Calculated properties

1. RbBeBr2Cl (Cmc21): r2SCAN+D3(BJ) (remark: doubtful: it includes the strain energy of another functional's geometry) enthalpy of mixing ΔH_mix from the Cmc21 end members RbBeCl3 and RbBeBr3 -1.815 meV per atom
2. Rb2Be2Br5Cl (Cm): HSE06 (remark: doubtful: it includes the strain energy of another functional's geometry) enthalpy of mixing ΔH_mix from the Cmc21 end members RbBeCl3 and RbBeBr3 -0.480 meV per atom
3. Rb2Be2BrCl5 (Cm): AM05 (remark: doubtful: it includes the strain energy of another functional's geometry) enthalpy of mixing ΔH_mix from the Cmc21 end members RbBeCl3 and RbBeBr3 3.231 meV per atom